First-principles data

| crystal | symmetry | system | theory | remark | result |
|---|---|---|---|---|---|
| alpha-aluminum oxide | R3̄c | Rh_Al, charge -1, spin 1/2, about C1 symmetry, nucleus: O with 3 Al at 1.78 to 1.93 Å and 1 Rh at 2.21 Å, 2.21 Å from the atom with the most spin | r2SCAN on HSE06 geometries | in a test radical the isotropic part was over 25% off the all-electron value | a_iso(¹⁷O) -85.7 MHz; anisotropic ¹⁷O hyperfine coupling constant b (A∥ = a + 2b) -16.8 MHz |
| monoclinic gallium(III) oxide | - | vanadium incorporated on the Ga sublattice, charge 0, spin 1, on the Ga site with 6 O at a mean 2.00 Å, about Cs symmetry, nucleus: O with 2 Ga at 1.83 to 1.94 Å and 1 V at 1.98 Å, 1.98 Å from the atom with the most spin, mean of 2 alike | r2SCAN on HSE06 geometries | in a test radical the isotropic part was over 25% off the all-electron value | a_iso(¹⁷O) -0.14 MHz; anisotropic ¹⁷O hyperfine coupling constant b (A∥ = a + 2b) 0.85 MHz |
| m-zirconium dioxide | - | C_O–Sr_Zr center, charge +1, spin 1/2, on the O site with 3 Zr at a mean 2.09 Å, about C1 symmetry, nucleus: O with 4 Zr at 2.09 to 2.35 Å, 2.58 Å from the atom with the most spin | r2SCAN on HSE06 geometries | this charge is never the stable one; in a test radical the isotropic part was over 25% off the all-electron value | a_iso(¹⁷O) -4.89 MHz; anisotropic ¹⁷O hyperfine coupling constant b (A∥ = a + 2b) -2.64 MHz |
| o-hafnia | Pca2₁ | Zr_Hf–Oᵢ center, charge +1, spin 1/2, about C1 symmetry, nucleus: O with 1 O at 1.31 Å, 1 Hf at 2.14 Å and 1 Zr at 2.20 Å, part of the defect and with the most spin | HSE06 | this charge is never the stable one; the electron may be partly the host's own | a_iso(¹⁷O) -44.5 MHz; anisotropic ¹⁷O hyperfine coupling constant b (A∥ = a + 2b) -89.6 MHz; Voronoi spin population of the atom 0.492 electrons; Ns↑ − Ns↓ in the atom's PAW sphere 0.008 electrons; atomic p spin population ρp (PAW sphere) 0.426 electrons |
| α-quartz SiO2 | P3221 | Zr on Si's site next to interstitial O, charge -1, spin 1/2, about C1 symmetry, nucleus: O with 1 Si at 1.79 Å, 1 O at 2.04 Å and 1 Zr at 2.06 Å, part of the defect and with the most spin | DD-PBE0 on HSE06 geometries | - | a_iso(¹⁷O) -40.9 MHz; anisotropic ¹⁷O hyperfine coupling constant b (A∥ = a + 2b) -103 MHz; ¹⁷O quadrupolar coupling constant CQ -9.34 MHz; Voronoi spin population of the atom 0.618 electrons |
| HZO | Pc | La_Zr–Ti_Hf center, polar orthorhombic phase, Hf and Zr in alternate (001) planes, charge 0, spin 1/2, about C1 symmetry, nucleus: O with 1 Ti at 1.92 Å, 1 O at 2.13 Å, 1 Zr at 2.13 Å and 1 La at 2.39 Å, 2.13 Å from the atom with the most spin | HSE06 | a lower, rearranged state exists | a_iso(¹⁷O) -56.6 MHz; anisotropic ¹⁷O hyperfine coupling constant b (A∥ = a + 2b) -66.1 MHz; ¹⁷O quadrupolar coupling constant CQ -6.41 MHz; EFG asymmetry parameter η 0.81; Voronoi spin population of the atom 0.404 electrons; Ns↑ − Ns↓ in the atom's PAW sphere 0.010 electrons |
| hafnium orthosilicate | I4₁/amd | P_Si–Ti_Hf center, charge -2, spin 1/2, about C1 symmetry, nucleus: O with 1 Si at 1.62 Å, 1 Ti at 2.11 Å and 1 Hf at 2.21 Å, 2.11 Å from the atom with the most spin | HSE06 | - | a_iso(¹⁷O) 5.14 MHz; anisotropic ¹⁷O hyperfine coupling constant b (A∥ = a + 2b) -1.05 MHz; Voronoi spin population of the atom 0.013 electrons; Ns↑ − Ns↓ in the atom's PAW sphere -0.001 electrons; atomic p spin population ρp (PAW sphere) -0.002 electrons |
| anatase titania | - | Ni_Ti, charge -2, spin 1, about D2d symmetry, nucleus: O with 2 Ti at 1.86 to 1.87 Å and 1 Ni at 2.09 Å, 2.09 Å from the atom with the most spin, mean of 2 alike | HSE06 | - | a_iso(¹⁷O) -18.0 MHz; anisotropic ¹⁷O hyperfine coupling constant b (A∥ = a + 2b) -4.48 MHz; ¹⁷O quadrupolar coupling constant CQ 1.56 MHz; EFG asymmetry parameter η 0.16; Voronoi spin population of the atom 0.043 electrons; Ns↑ − Ns↓ in the atom's PAW sphere 0.004 electrons |
| cubic Y2O3 | Ia-3 | N on O's site next to a vacancy of Y, charge 0, spin 1, on the Y site with 6 O at a mean 2.28 Å, about C1 symmetry, nucleus: O with 4 Y at 2.29 to 2.31 Å, 3.06 Å from the atom with the most spin | r2SCAN on HSE06 geometries | in a test radical the isotropic part was over 25% off the all-electron value | a_iso(¹⁷O) -2.39 MHz; anisotropic ¹⁷O hyperfine coupling constant b (A∥ = a + 2b) -1.50 MHz |
| magnesia | Fm3̄m | Na_Mg–Na_Mg center, charge 0, spin 1, about D2h symmetry, nucleus: O with 4 Mg at 2.05 to 2.19 Å and 2 Na at 2.30 Å, with the most spin, mean of 2 alike | PBEsol on HSE06 geometries | HSE06, which gave the structure, may spread the hole too far; not a gapped ground state in this method | a_iso(¹⁷O) -5.96 MHz; anisotropic ¹⁷O hyperfine coupling constant b (A∥ = a + 2b) -21.1 MHz; ¹⁷O quadrupolar coupling constant CQ -4.41 MHz; Voronoi spin population of the atom 0.378 electrons |
| alpha-quartz germania | P3₁21 | Hf_Ge–N_O center, charge +1, spin 1, about C1 symmetry, nucleus: O with 1 Ge at 1.73 Å and 1 Hf at 1.90 Å, 2.88 Å from the atom with the most spin | HSE06 | - | a_iso(¹⁷O) -1.09 MHz; anisotropic ¹⁷O hyperfine coupling constant b (A∥ = a + 2b) -1.38 MHz; ¹⁷O quadrupolar coupling constant CQ -4.80 MHz; EFG asymmetry parameter η 0.25; Voronoi spin population of the atom 0.014 electrons; atomic p spin population ρp (PAW sphere) 0.013 electrons |